Calculated properties

C14 HfAl2 (P6_3/mmc, no. 194), (11-20) surface plane / DFT-r2SCAN / surface energy: 1.7 J/m²